{"formula": "ordered Mg0.25Zn0.75Se", "sg": "P-43m", "case": "Pd(Zn), chemically ordered alloy, growth conditions giving the lowest formation energy, Δμ(Pd) = -0.17 eV, Δμ(Zn) = -1.09 eV with respect to elemental Pd and Zn", "xc": "r²SCAN with HSE06 band edges", "remark": "not checked against measurements", "ΔEf(q = +1) with the Fermi energy at the VBM [eV]": 1.01, "ΔEf(q = 0) with the Fermi energy at the VBM [eV]": 1.63, "ΔEf(q = -1) with the Fermi energy at the VBM [eV]": 3.16, "ΔEf(q = -2) with the Fermi energy at the VBM [eV]": 5.82, "formation energy with the Fermi level at midgap [eV]": 1.63}
{"formula": "amorphous ternary oxide containing gallium and zinc in a mole ratio of 2 to 1", "case": "O atom (neighbours Ga at 1.92 Å (which has 4 O), Zn at 1.94 Å (4 O), Zn at 2.00 Å (4 O), Zn at 2.16 Å (4 O)), quenched structure 4, no defects", "xc": "DFT-r2SCAN", "remark": "not checked against measurements; a learned potential made the glass", "O 1s binding energy shift in the initial-state approximation, relative to the O mean in the pristine film [eV]": 0.38}
{"formula": "amorphous ternary oxide containing indium and zinc in a mole ratio of 5 to 1", "case": "In atom (bonded to 5 O and 1 H; to 5 O without the defect; 1.83 Å from the defect) at interstitial H (charge -1; as H on metal; nearest metals In at 1.7 Å, In at 1.8 Å, In at 2.7 Å, Zn at 3.4 Å and Zn at 3.6 Å)", "xc": "HSE06 on r²SCAN geometries", "remark": "such values missed their lab check, which had only other elements; a learned potential made the glass; usually not the lowest form at this charge", "¹¹⁵In C_Q [MHz]": 216}
{"formula": "bare, unpassivated (100) TiN", "case": "F atom (in C4F5; bonded to C; one of 4 alike) of reacted hexafluorobutadiene (split into C4F5 (on Ti) and F (on Ti)), areal coverage of 0.86 per square nanometer", "xc": "PBEsol ΔSCF on r²SCAN+rVV10 geometries", "remark": "not checked against measurements; other products may be lower; the hole is probably overscreened in this small cell; a charge-transfer final state, so the main line may lie higher", "ΔEB(F 1s) + Φ(adsorbate-free surface), relative to gaseous C4F6 F bonded to C at 1.31 Å [eV]": -3.33}
{"formula": "B1 MgO", "case": "S(O), charge +3, spin 1/2, about C1 symmetry, nucleus: S with 1 O at 1.69 Å and 6 Mg at 2.20 to 2.74 Å, part of the defect and with the most spin", "xc": "DD-PBE0 on HSE06 geometries", "remark": "this charge is never the stable one; the isotropic part lacks core polarization", "isotropic ³³S hyperfine constant [MHz]": 34.8, "anisotropic ³³S hyperfine parameter b (A∥ = a + 2b) [MHz]": 49.4}
{"formula": "amorphous ternary oxide containing indium and gallium in a mole ratio of 2 to 1", "case": "In atom (bonded to 6 O at 2.11 to 2.38 Å), quenched structure 7, no defects", "xc": "r²SCAN with semicore states", "remark": "such values missed their lab check, which had only other elements; a learned potential made the glass", "¹¹⁵In C_Q [MHz]": 286}
{"formula": "amorphous oxide with a metal composition of In:Ga:Zn = 4:1:1", "case": "O atom (bonded to 4 In; 3.36 Å from the defect) at an O vacancy with one H 2.6 Å away (charge -1; as H on metal; the missing O was bonded to 3 In and 1 Zn; the metals nearest to the vacant site are Ga at 1.7 Å, In at 1.7 Å, In at 2.5 Å, In at 2.9 Å and Zn at 3.2 Å)", "xc": "DFT-r2SCAN", "remark": "not checked against measurements; a learned potential made the glass; metals trap two of the electrons, and in HSE06 such forms are almost never as stable as charge +1; without the cell's charged background, about 0.2 eV higher per unit of positive charge; with the core hole its sign may differ", "O 1s binding energy shift in the initial-state approximation, relative to the O mean in the pristine film [eV]": -0.24, "initial-state O 1s core-level shift (CLS) from the same atom's binding energy in the pristine structure [eV]": 0.00}
{"formula": "zirconium interstitial in amorphous W4N", "case": "relaxed from the largest voids, site-averaged", "xc": "RPBE on r²SCAN geometries", "remark": "not checked against measurements; a learned potential made the glass; the glass settled further at some sites", "formation energy in the Zr-rich limit (bulk Zr reference) [eV]": 0.20}
{"formula": "Pb2ZrTiO6", "sg": "R3m", "case": "Mn(Zr), growth conditions chosen to minimise the dopant's formation energy, chemical potentials of -4.33 eV (Mn) and -9.04 eV (Zr) referenced to the elements", "xc": "r²SCAN with HSE06 band edges", "remark": "not converged with the cell's size; not checked against measurements", "ΔEf(q = +2) with the Fermi energy at the VBM [eV]": -0.52}
{"formula": "c-BAs", "case": "Mn(B), M_tot = 4 μ_B at q = 0, M_tot = 5 μ_B at q = -1", "xc": "DFT-r2SCAN", "remark": "such energies were too low in their lab check", "vertical optical emission energy, conduction band to defect, charge 0 before capture [eV]": 0.82, "vertical defect-to-conduction-band transition energy, initial charge -1 [eV]": 0.97, "vertical luminescence energy for valence-band hole capture, initial defect charge -1 [eV]": 0.41, "vertical optical transition energy for hole ionization at q = 0 [eV]": 0.55}
{"formula": "hydroxylated monoclinic ZrO2(001), with 7.5 bridging OH per nm²", "case": "reaction O-TiCl3* + H2O → O-TiCl2(OH)* + HCl (co-reactant's ligand exchange; following O-H* + TiCl4 → O-TiCl3* + HCl; the grafted Ti is bonded to two O and one OH of the surface), 1.07 nm² cell", "xc": "transition-state theory on RPBE//r²SCAN+rVV10", "remark": "r2SCAN+rVV10 missed its lab check on barriers; a lower path may exist; the barrier may be largely the molecule's release from another site; this method's largest rise lies between other states", "log10 of the number of barrier crossings per second per free site from the gas at 1 Torr and 200 °C": -8.0, "log10 of the number of barrier crossings per second per free site from the gas at 1 Torr and 300 °C": -6.5, "log10 of the number of barrier crossings per second per free site from the gas at 1 Torr and 400 °C": -5.4, "log10(kf/s⁻¹) at 100 °C starting from the adsorbed pre-reaction complex": -4.6, "log10(kf/s⁻¹) at 200 °C starting from the adsorbed pre-reaction complex": -1.0, "log10(kf/s⁻¹) at 300 °C starting from the adsorbed pre-reaction complex": 1.3}
{"formula": "diamond-cubic Ge", "sg": "Fd-3m", "case": "Sb on Ge's site next to Sn on Ge's site, at the measured lattice, charge +1, atom: Sn with 3 Ge at 2.58 Å and 1 Sb at 2.76 Å, part of the defect", "xc": "r²SCAN ΔSCF", "remark": "such values missed their lab check, which had only other elements; one k-point can split like atoms by about 0.3 eV", "Sn 3d binding energy minus that of tin substituting for germanium in charge state 0 [eV]": 0.42, "Sn 3d initial-state CLS vs. Sn_Ge (q = 0) [eV]": 0.43, "final-state contribution to the Sn 3d core-level shift relative to Sn on the Ge site in charge state 0 [eV]": -0.01}
{"formula": "α-Al2O3", "sg": "R-3c", "case": "vanadium incorporated on the Al sublattice, charge 0, spin 1, about C3 symmetry, nucleus: Al with 6 O at 1.85 to 1.99 Å, 2.69 Å from the atom with the most spin", "xc": "DFT-HSE06", "remark": "the isotropic part lacks core polarization", "a_iso(²⁷Al) [MHz]": -0.96, "axial part b of the aluminum-27 hyperfine interaction (A∥ = A_iso + 2b) [MHz]": 0.85}
{"formula": "a single Fe adatom on Re(0001)", "xc": "r²SCAN+rVV10", "nearest-neighbour distance to Re at the saddle point for the most facile hop [Å]": 2.41, "height above the topmost atom of the clean surface at the saddle point of the lowest-barrier hop [Å]": 1.94, "Bader partial charge at the lowest-barrier hop's transition state [e]": 0.27, "abs(ms) of the adatom from Hirshfeld partitioning, saddle point of the lowest-barrier hop [Bohr magnetons]": 3.24}
{"formula": "Ru(10-10) slab with a single Ir-for-Ru substitution at 4.6 Å depth", "xc": "rev-vdW-DF2", "perpendicular height of iridium measured from the outermost atoms of the clean surface [Å]": -4.59, "off-site displacement of Ir [Å]": 0.00, "distance between Ir and the closest Ru atom [Å]": 2.66, "Bader charge of the iridium atom [e]": -0.37, "maximum host-atom displacement [Å]": 0.01}
{"formula": "NiSi", "sg": "Pnma", "case": "Ca(Ni)", "xc": "optB86b-vdW on r²SCAN geometries", "remark": "not checked against measurements", "solution energy of Ca relative to bulk Ca and bulk Ni [eV]": 3.98}